Task: estimate the HSE06 ΔSCF on r2SCAN+rVV10 geometries result for an N atom (in ClH3NSi; bonded to 2 H and Si; accepting an H bond from O, donating an H bond to O) of the adsorbed product of the step O-SiHCl2* + NH3 → O-SiHCl(NH2)* + HCl (earlier: SiHCl3 binds at O-H and loses Cl as HCl) on low-cristobalite SiO2 (101) facet terminated by single silanols at 4.9/nm² (adsorbate coverage of 0.61 per nm²) (remark: not checked against measurements; the product may have lower forms).
Answer: XPS chemical shift of N 1s vs. N bonded to 3 H in NH3(g) -0.52 eV

Q: What does r2SCAN with half a core hole give for an O atom (neighbours In at 2.09 Å (which has 4 O), In at 2.15 Å (6 O), In at 2.16 Å (3 O); 2.3 Å from the defect) at an O vacancy (charge 0; the missing O was bonded to 2 In and 2 Zn; nearest metals In at 1.7 Å, Zn at 2.2 Å, In at 2.4 Å, Zn at 2.6 Å and Zn at 3.3 Å) in a-InZnO (In:Zn = 2:1) (broadening = 1 eV, energy calibrated to expt. ZnO peak) (remark: such values missed their lab check; a learned potential made the glass)?
A: The O K-edge absorption threshold (taken at a cross-section of 0.25 Mb) is 530.30 eV, the intensity-weighted mean energy of the O K-edge absorption (528–548 eV) is 537.93 eV, the X-ray absorption peak energy E_p (O K edge, 1st of 3 peaks) is 533.0 eV, the position of the 2nd of 3 oxygen K-edge absorption peaks is 536.7 eV and the energy of the 3rd of 3 absorption maxima at the oxygen K edge is 540.6 eV.

Q: What does DFT-r2SCAN give for Br hopping between interstitial positions in cassiterite (SnO2) (path: the lowest for long-range travel along one line, charge +1) (remark: not checked against measurements)?
A: The E_m is 0.42 eV.

Task: estimate the PBEsol on HSE06 geometries result for Ti on Hf's site next to Y on Hf's site in HfZrO4 in Pc (polar orthorhombic phase, Hf and Zr in alternate (001) planes, charge 0, spin 1/2, about C1 symmetry, nucleus: Ti with 7 O at 1.87 to 2.35 Å, part of the defect, 2.14 Å from the atom with the most spin) (remark: a lower, rearranged state exists).
Answer: Voronoi atomic spin population ρ -0.022 electrons

Q: What does DFT-HSE06 give for interstitial H near the interface of amorphous Al2O3 on amorphous SiO2 (3.0 Å into the amorphous Al2O3 from interface 1, bonded to 1 O at charge +1, bonded to 2 Al at charge -1) (remark: one site in one model; its depth differs with its charge; this method missed its lab check; includes rebonding)?
A: The offset ΔQ of the potential energy minima in the configuration coordinate diagram, +1/-1 is 13.7 amu^½ Å.

Task: estimate the r2SCAN on HSE06 geometries result for Sn on Hf's site next to W on Hf's site in monoclinic HfO2 in P21/c (charge 0, spin 1, about C1 symmetry, nucleus: Hf with 7 O at 2.05 to 2.24 Å, 3.56 Å from the atom with the most spin, mean of 2 alike).
Answer: Voronoi atomic spin population ρ 0.004 electrons

Task: estimate the CCSD(T)//ωB97X-D3(BJ) result for the gas-phase dissociative ionization e⁻ + YCl2(OiPr) → YCl2⁺ + OiPr + 2 e⁻ (remark: not checked against measurements).
Answer: thermodynamic threshold energy at 0 K 11.90 eV

Q: What does rev-vdW-DF2 give for the reaction Pt(CH3)3(Cp)* → Pt(CH2)(CH3)2(Cp)* + H* on Pt(111) (remark: this method puts whole depositions too far uphill; an adsorbate's ring lies on the surface, and has nearly left its metal)?
A: The surface reaction energy ΔE, each adsorbate in its own cell is -1.63 eV.

Q: What does DFT-HSE06 give for a Ga vacancy near the interface between SiO2 and GaN(1-100) (4.3 Å deep in GaN, measured from interface 2, 4-fold coordinated by N) (remark: one site in one model; the defect moves or rebonds away from this site; this method missed its lab check)?
A: The isotropic 14N hyperfine splitting constant of the atom bearing the most spin density, in the +4 charge state is 33.6 MHz.

Q: What does optB88-vdW//rev-vdW-DF2 give for the surface reaction AlH(CH3)2Cl* → AlH(CH3)Cl* + CH3* on θ-phase CuAl2(101) (Al/Cu termination) (remark: the same calculation in rev-vdW-DF2 missed its lab check; a bond is so stretched that an adsorbate may be little more than its pieces; the barrier may be far too high, as the path may not begin at the reactant's lowest pose)?
A: The E_a from the adsorbed reactant is 0.75 eV.

Task: estimate the DFT-r2SCAN result for a Zn atom (bonded to 3 O; to 4 O without the defect; 1.88 Å from the defect) at an O vacancy (charge 0; the missing O was bonded to 4 Zn; nearest metals Zn at 1.6 Å, Zn at 1.8 Å, Zn at 1.9 Å, Zn at 2.6 Å and Ga at 3.5 Å) in amorphous In-Ga-Zn oxide (In:Ga:Zn = 1:3:6) (remark: such values missed their lab check; a learned potential made the glass).
Answer: C_Q(⁶⁷Zn) -13.1 MHz and quadrupolar asymmetry 0.74

Q: What does r2SCAN+rVV10 give for a free-standing (101) film of 6 cation layers cut from rutile (P42/mnm) TiO2 (2×1 cell, with 1 × (O replaced by 2 Cl) on each face per 50 Å² cell) (remark: not checked against measurements)?
A: The avg. bond length of surface Cl (bound to 1 cation) is 2.24 angstrom, the Bader charge averaged over surface Cl atoms with 1 cation–Cl bond is -0.56 e, the mean cation–Cl bond length for 2-coordinate Cl at the surface is 2.56 angstrom, the Bader partial charge averaged over surface chlorine atoms bridging 2 cations is -0.65 e, the mean cation–O bond length for 2-coordinate O at the surface is 1.82 angstrom and the Bader partial charge averaged over surface oxygen atoms bridging 2 cations is -1.06 e.

Task: estimate the ωB97M-V/C-PCM//B3LYP-D4 result for the aqueous cleavage of the Si-Ge bond of SiH2-Ge on an edge of a ten-atom cage cut from silicon and capped with H, as on a (100) face, with Si elsewhere (a cluster model of SiGe) by OH⁻ (with 3 extra water molecules treated explicitly, 1 mol L⁻¹ etchant, direct pathway involving no adduct) (remark: this method missed its lab check).
Answer: free energy of the pre-reaction complex with respect to the isolated reactants at 25 °C 43.3 kJ/mol, ΔG‡(TS1) from separated reactants for Si–O formation, Si–Ge cleavage and H transfer at 25 °C 49.2 kJ/mol, G_rel of the intermediate after bond scission and attachment of a new group to the center (25 °C, reference: separated reactants) -7.6 kJ/mol, relative free energy of the second transition structure (H transfer) at 25 °C, with the sum of the isolated reactants set to zero 18.2 kJ/mol and ΔG of the product complex vs. separated reactants (25 °C) -29.1 kJ/mol

Task: estimate the r2SCAN+rVV10 on rescaled rev-vdW-DF2 geometries result for subsurface fluorine occupying an interstitial position in Pd(111) (F in its lowest-energy position at 2.15–4.3 Å depth, 1.7 atoms nm⁻²) (remark: the same calculation in rev-vdW-DF2 missed its lab check on pure metals; a host atom moved far off its site).
Answer: absorption energy of fluorine with respect to gaseous HF minus half a molecule of H2 (negative values are exothermic) 3.21 eV and energy relative to adsorbed F 2.95 eV

Q: What does LAK on r2SCAN geometries give for an O atom (bonded to 3 In at 2.07 to 2.18 Å) in amorphous form of In2O3 (defect-free, melt-quenched sample 5) (remark: such values missed their lab check; a learned potential made the glass)?
A: The ¹⁷O quadrupolar coupling constant C_Q is 4.70 MHz.

Task: estimate the r2SCAN on HSE06 geometries result for the Be_Ga-Ge_Ga complex in beta-Ga2O3 (charge +1, spin 1/2, on the Ga site with 4 O at a mean 1.84 Å and the Ga site with 4 O at a mean 1.84 Å, about C1 symmetry, nucleus: Ga with 6 O at 1.91 to 2.09 Å, 2.09 Å from the atom with the most spin) (remark: the isotropic part lacks core polarization; in a test radical the isotropic part was over 25% off the all-electron value).
Answer: Fermi contact term for ⁶⁹Ga -53.1 MHz and b(⁶⁹Ga) (axial hf term, A∥ = a + 2b) -1.17 MHz